Calculated properties

wurtzite aluminium nitride [P63mc], Ge_Al–Ge_Al center by HSE06 hybrid DFT (remark: the host may rearrange around Ge_Al–Ge_Al(-2)) => (0/2-) level relative to the valence band maximum 5.08 eV, (0/2-) level's depth below the conduction band minimum 0.52 eV
Sc2MgGa2(110) surface [P4/mbm], outermost layer half a layer of Mg, subsurface Sc by r2SCAN meta-GGA => outward shift δz of outer Mg atoms with respect to mid-slab -0.04 angstrom
LaAlSi2(0001) surface [P-3m1], outermost layer Al, subsurface Si by r2SCAN meta-GGA => surface energy per unit area 0.86 J m⁻²
β-gallium sesquioxide, Ge_Ga–Zn_Ga center by r2SCAN meta-GGA => pairing energy ((Ge_Ga-Zn_Ga)^{••} from Ge_Ga^{•} + Zn_Ga^{•}, > 0 is attractive) -0.10 eV, pairing energy ((Ge_Ga-Zn_Ga)^{•} from Ge_Ga^{•} + Zn_Ga^{×}, > 0 is attractive) 0.21 eV, pairing energy ((Ge_Ga-Zn_Ga)^{×} from Ge_Ga^{•} + Zn_Ga′, > 0 is attractive) 0.53 eV
CdInAsS [R3m], Cd_In, growth conditions most conducive to defect formation by r2SCAN+rVV10 with HSE06 band edges => formation energy (charge 0, Fermi level at VBM) 1.00 eV, formation energy (charge -1, Fermi level at VBM) 1.04 eV
In3BiTe(001) surface [P21/m], outermost layer In, subsurface Te by r2SCAN+rVV10 => mean of the two principal surface stresses (tension positive) 0.0 N/m
BN [P63/mmc], Fe migration by the interstitial mechanism, hexagonal, charge +1, unpaired electrons: 3 by r2SCAN meta-GGA => migration energy in the (0 0 1) plane 0.45 eV
zirconium triselenide (ZrSe3) [Cmcm], (110) slab, outermost layer Se, subsurface Se and Zr, from the bulk band edges by r2SCAN+rVV10 => electron affinity 4.67 eV
β-trisilicon tetranitride, B_Si–Si_N center by r2SCAN meta-GGA (remark: B_Si–Si_N(0) can rearrange into a lower defect; B_Si–Si_N(-2) can rearrange into a lower defect; B_Si–Si_N can rearrange into a lower defect) => (0/2-) level relative to the valence band maximum 3.30 eV
Li2Ca(110) surface [Fd-3m], outermost layer half a layer of Li, subsurface LiCa by r2SCAN meta-GGA => E_vac − EF 2.92 eV
baddeleyite-type hafnium(IV) oxide, Ba_Hf–F_i center by HSE06 hybrid DFT (remark: Ba_Hf–F_i can rearrange into a lower defect; F_i can rearrange into a lower defect) => pairing energy (EF at midgap, > 0 is attractive) 0.53 eV, pairing energy (EF at the CBM, > 0 is attractive) 0.53 eV
BaZnF4 [Cmc21], S on F's site, site 4a at 0 0.08 0.55 by r2SCAN with HSE06 band edges (remark: further charges may be stable) => unpaired electron count at charge +3 0.00, unpaired electron count at charge +1 0.00, unpaired electron count at charge 0 1, unpaired electron count at charge -1 0.00
perovskite YFO(001) surface, outermost layer 2 O, subsurface O by r2SCAN+U => mean of the two principal surface stresses (tension positive) 2.3 N/m
barium aluminum borate difluoride (BaAl(BO3)F2) [P-62c], K_Ba by r2SCAN with HSE06 band edges (remark: further charges may be stable) => acceptor ionization energy (0/-) 1.73 eV, (0/-) level's depth below the conduction band minimum 6.58 eV
AgBiCr2O8 [I-4], O vacancy, site 8g at 0.12 0.24 0.42, in equilibrium with the phases into which the crystal would decompose by r2SCAN with HSE06 band edges (remark: further charges may be stable; By its imaginary polar vibration the perfect crystal would distort at 0 K, and these numbers are for the undistorted form) => ΔHf (EF = E_VBM + Eg/2) 0.21 eV
SrZnNiF6(10-10) surface [P-31c], outermost layer Zn (out of ZnNi), subsurface half a layer of F, half a layer of F, Ni (out of ZnNi) and Sr2F4 by r2SCAN+U => on-site magnetic moment μ of the outermost Ni atoms 1.75 Bohr magnetons
MgTi5O10(101) surface [P21/m], outermost layer 4 O, subsurface MgTiO2 by r2SCAN meta-GGA => on-site magnetic moment μ of the outermost Ti atoms 0.60 Bohr magnetons
V0.062Ga0.938N [P63mc], randomly substituted solid solution by r2SCAN meta-GGA => average nearest-neighbor distance d(Ga–N) 1.95 angstrom, average nearest-neighbor distance d(V–N) 1.98 angstrom
Zn2WO4 [C2/c], O vacancy by DD-RSH-CAM => (2+/+) level relative to the valence band maximum 0.19 eV, (2+/+) level's depth below the conduction band minimum 1.93 eV, (-/2-) level relative to the valence band maximum 1.40 eV, (-/2-) level's depth below the conduction band minimum 0.72 eV
BaMg5As4 [P-3m1], O_As, Wyckoff position 2d (1/3, 2/3, 0.39), most favorable growth conditions for the defect by r2SCAN with HSE06 band edges => formation energy (charge +1, Fermi level at VBM) 0.65 eV, formation energy (charge 0, Fermi level at VBM) 2.02 eV, formation energy (charge -1, Fermi level at VBM) 3.74 eV
Zr6ON(0001) surface [R32], outermost layer O, subsurface 3 Zr and N by r2SCAN meta-GGA => E_vac − EF 3.84 eV
InTeCl [P21/c], (010) surface, ending in Cl over In by r2SCAN+rVV10 => energy of occupied surface states above the valence band maximum 0.48 eV, mean of the two principal surface stresses (tension positive) 0.1 N/m
Mg2ZrO4 [C2/m], (20-1) surface, ending in O over Mg by r2SCAN meta-GGA => outward shift δz of outer O atoms with respect to mid-slab -0.06 angstrom
α-Al2O3 [R-3c], Cl on O's site next to N on O's site by r2SCAN meta-GGA (remark: Cl_O–N_O(+4) may not be converged; the host may rearrange around Cl_O–N_O(+4)) => pairing energy ((Cl_O-N_O)^{••••} from Cl_O^{•} + N_O^{•••}, > 0 is attractive) -0.48 eV
Mg4Se3S [Pmn21], Er_Mg, 4b (0.24 0.67 0.0), allowed μi giving the lowest defect E_form by r2SCAN+rVV10 with HSE06 band edges (remark: further charges may be stable) => formation energy (charge +1, Fermi level at VBM) -1.83 eV, formation energy (charge 0, Fermi level at VBM) 1.62 eV, formation energy (charge -1, Fermi level at VBM) 6.06 eV
NbGa2Al(101) surface [I-4m2], outermost layer half a layer of Ga, subsurface Ga and Nb by r2SCAN meta-GGA => E_vac − EF 4.55 eV
Li4Nd3Ge4(001) surface [Immm], outermost layer half a layer of Nd, subsurface 2 Li by r2SCAN meta-GGA => E_vac − EF 2.89 eV
Zr3TiO8 [I-42m], F on O's site, site 8i at 0.21 0.21 0.16 by r2SCAN with HSE06 band edges (remark: further charges may be stable) => zero-phonon transition energy for hole capture by the q = 0 defect 4.15 eV, lattice relaxation energy for hole capture by the 0 charge state 0.90 eV, mean energy of the phonons coupled to hole capture by a centre of charge 0 71 meV, lower-bound Huang-Rhys factor for capture of a hole by the defect with charge 0 12.7, classical activation energy for non-radiative capture of a hole by the defect with charge 0 2.94 eV, vertical emission energy for radiative hole capture by the 0 state 3.25 eV
LaSbS2Br2 [P21/c], Sb_La, site multiplicity 4, Wyckoff letter e, coordinates 0.38 0.62 0.26 by r2SCAN+rVV10 with HSE06 band edges (remark: further charges may be stable) => unpaired electron count at charge 0 0.00, unpaired electron count at charge -1 1, unpaired electron count at charge -2 0.00
CaPtIn(001) surface [Pnma], outermost layer Ca, subsurface Pt by r2SCAN meta-GGA => mean of the two principal surface stresses (tension positive) 0.5 N/m
theta-tantalum(III) nitride [P-6m2], isolated Ni solute atom by r2SCAN meta-GGA (remark: it replaces Ta) => solution energy E_sol at solute saturation 2.18 eV, volume difference relative to the pure host -2.8 Å³ per solute atom
ε-iron monosilicide [P213], isolated Sb solute atom by r2SCAN meta-GGA (remark: it replaces Si) => solution energy E_sol at solute saturation 2.22 eV, volume difference relative to the pure host 10.1 Å³ per solute atom